Zn<sub>2</sub>CdTe<sub>3</sub> (space group P6<sub>3</sub>mc, #186) by DFT (r2SCAN) → lowest ω<sub>opt</sub>(Γ) (< 0 if imaginary) 21.50 cm⁻¹
GeHfO<sub>3</sub> (space group Pm-3m, #221), on the lattice of GeTiO3 by DFT (PBEsol) → mean nearest-neighbour distance 2.078 Å, average distance from the Hf site to its 6 nearest neighbors 1.919 Å